crystal, method, remark, result
a-Hf33.9Mg6.5O30.4N29.2, r2SCAN+rVV10, a learned potential made the glass; this method failed its lab check; its conductivities tend to be low, κ_AF at 100 K 0.395 W m⁻¹ K⁻¹; κ_AF at 150 K 0.535 W m⁻¹ K⁻¹; κ_AF at 200 K 0.644 W m⁻¹ K⁻¹; κ_AF at 250 K 0.726 W m⁻¹ K⁻¹; κ_AF at 400 K 0.860 W m⁻¹ K⁻¹; κ_AF at 500 K 0.901 W m⁻¹ K⁻¹
amorphous Si30Te50S20, r2SCAN+rVV10, a learned potential made the glass; this method failed its lab check; its conductivities tend to be low, κ_AF at 600 K 0.119 W m⁻¹ K⁻¹
a-Ge14.8Ba14.1Si9.1O62, r2SCAN+rVV10, a learned potential made the glass; this method failed its lab check; its conductivities tend to be low, κ_AF at 600 K 0.504 W m⁻¹ K⁻¹
a-Ti19.6Ta9Nb1.9Ba1.6O67.9, r2SCAN+rVV10, a learned potential made the glass; this method failed its lab check; its conductivities tend to be low, κ_AF at 600 K 1.02 W m⁻¹ K⁻¹
amorphous Si65La35 oxynitride with 65% N, r2SCAN+rVV10, a learned potential made the glass; this method failed its lab check; its conductivities tend to be low, κ_AF at 100 K 0.332 W m⁻¹ K⁻¹; κ_AF at 150 K 0.474 W m⁻¹ K⁻¹; κ_AF at 200 K 0.580 W m⁻¹ K⁻¹; κ_AF at 250 K 0.660 W m⁻¹ K⁻¹; κ_AF at 400 K 0.800 W m⁻¹ K⁻¹; κ_AF at 500 K 0.849 W m⁻¹ K⁻¹
a-Si35.3Ba5.3O26.8N32.7, r2SCAN+rVV10, a learned potential made the glass; this method failed its lab check; its conductivities tend to be low, κ_AF at 600 K 1.13 W m⁻¹ K⁻¹
a-Hf31.8Si4.8O43.7N19.7, r2SCAN+rVV10, a learned potential made the glass; this method failed its lab check; its conductivities tend to be low, κ_AF at 100 K 0.386 W m⁻¹ K⁻¹; κ_AF at 150 K 0.529 W m⁻¹ K⁻¹; κ_AF at 200 K 0.642 W m⁻¹ K⁻¹; κ_AF at 250 K 0.727 W m⁻¹ K⁻¹; κ_AF at 400 K 0.869 W m⁻¹ K⁻¹; κ_AF at 500 K 0.914 W m⁻¹ K⁻¹
a-Si33.7La4.1Al2.8O22.6N36.8, r2SCAN+rVV10, a learned potential made the glass; this method failed its lab check; its conductivities tend to be low, κ_AF at 100 K 0.393 W m⁻¹ K⁻¹; κ_AF at 150 K 0.626 W m⁻¹ K⁻¹; κ_AF at 200 K 0.804 W m⁻¹ K⁻¹; κ_AF at 250 K 0.938 W m⁻¹ K⁻¹; κ_AF at 400 K 1.18 W m⁻¹ K⁻¹; κ_AF at 500 K 1.26 W m⁻¹ K⁻¹